DFT results

* TcMnDy₂O₆ (P2₁/c, #14), temperature: 300: Boltzmann equation in PET-OMat, on a structure that the potential relaxed and DFT didn't κ_L,max/κ_L,min at room temperature (MLIP, BTE) 1.22, mode-averaged relative phonon linewidth ⟨Γ/ω⟩ (MLFF + BTE, 300 K) 4.30 %, κ_C/(κ_P + κ_C) at room temperature (phonon BTE, ML potential) 22.00 %, relative contribution of four-phonon processes to the scattering of heat-carrying modes at room temperature, from the Boltzmann transport equation with a machine-learned potential 10.0 %, thermal-conductivity-weighted median phonon mean free path at room temperature from the BTE with a machine-learning interatomic potential 18.2 nm